Crystal  Symmetry  Case  Method  Mean lattice thermal conductivity at 450 K by the Boltzmann equation in r2SCAN [W/(m K)]  Lattice thermal conductivity in its worst direction at 450 K by the Boltzmann equation in r2SCAN [W/(m K)]  Ratio of the best direction's lattice thermal conductivity to the worst's at 450 K by the Boltzmann equation in r2SCAN  Mean width of the phonons, as a share of their frequency, at 450 K by the Boltzmann equation in r2SCAN [%]  Share of the lattice thermal conductivity that is tunnelling between modes at 450 K by the Boltzmann equation in r2SCAN [%]
LaBi3Ge3Se9S3  R3c  temperature: 450  Boltzmann equation in r2SCAN  0.27  0.26  1.05  6.18  64.89